Calculations on In2S3 [I41/amd] (-0.5% biaxial strain in the (001) plane) with LDA yield a conduction-band effective mass of 0.15 mₑ.
With GGA-PBEsol, we obtain for Rb2PtC2 [P-3m1] (on the lattice of K2PtC2) a conduction-band effective mass of 0.29 mₑ.
With GGA-PBE, we obtain for Hf2ZrGeS8 [P-42m] (at 5 GPa) a conduction-band effective mass of 0.23 mₑ.
With GGA-PBEsol, we obtain for MnCr2O4 [C2/m] (remark: doubtful) a conduction-band effective mass of 1.42 mₑ.
Calculations on huebnerite MnWO4 (+4.5% biaxial strain in the (100) plane, other dimensions held) with GGA-PBEsol yield a conduction-band effective mass of 1.90 mₑ.
With PBE+D3, we obtain for KAuO2 [Cmcm] (remark: doubtful: the k-points may have missed a band edge, or a crossing of bands) a conduction-band effective mass of 1.23 mₑ.
With r²SCAN, we obtain for alpha-KBH4 [F-43m] (+2% uniaxial strain along [110]) (remark: doubtful) a conduction-band effective mass of 0.65 mₑ.
With GGA-PBE, we obtain for LaSc2YO6 [R32] a conduction-band effective mass of 0.90 mₑ.